Calculated properties

CuGa3AsPTe2 (No. 24); PET-MAD-S 1.6+D3(BJ) (machine-learned potential); enthalpy of formation -0.4 eV per atom
TiNbGe (No. 129); PET-OMat-S (machine-learned potential); enthalpy of formation -0.5 eV per atom
VSiGe (No. 153); SCAN (remark: doubtful: it includes the strain energy of another functional's geometry); enthalpy of formation -0.3 eV per atom
Pt2PdSe6 (P-31m), sheet, 1 layer; rev-vdW-DF2; enthalpy of formation -0.2 eV per atom
LaY5As6 (No. 12); HSE06 hybrid DFT (remark: doubtful: it includes the strain energy of another functional's geometry); enthalpy of formation -1.8 eV per atom
YAuIn (P-62m); DFT-LDA (remark: doubtful: it includes the strain energy of another functional's geometry); enthalpy of formation -0.8 eV per atom
MgLaNi2P2 (No. 164); DFT (PBEsol); enthalpy of formation -0.9 eV per atom
SrCaSe2S2 (No. 30); DFT (PBEsol); enthalpy of formation -1.4 eV per atom
Au8Zn2Sn (No. 12); r2SCAN meta-GGA; enthalpy of formation -0.1 eV per atom
La2HFCl4 (No. 12); PBEsol+D3(BJ) (remark: doubtful: it includes the strain energy of another functional's geometry); enthalpy of formation -2.6 eV per atom
Cu3Sn2Bi (No. 194); r²SCAN+SOC (remark: doubtful: it includes the strain energy of another functional's geometry); enthalpy of formation 0.1 eV per atom
Au4Al3 (No. 139); SCAN+rVV10 (remark: doubtful: it includes the strain energy of another functional's geometry); enthalpy of formation -0.6 eV per atom
Ba2CuZn (R3m); DFT (PBEsol); enthalpy of formation -0.1 eV per atom
TiPSe (Immm); PET-OMAD-S (machine-learned potential); enthalpy of formation -1.0 eV per atom
Ba4SiGe (No. 166); vdW-DF3-opt1 (remark: doubtful: it includes the strain energy of another functional's geometry); enthalpy of formation -0.4 eV per atom
Cu2RhTi2Al (No. 139); DFT (PBEsol); enthalpy of formation -0.4 eV per atom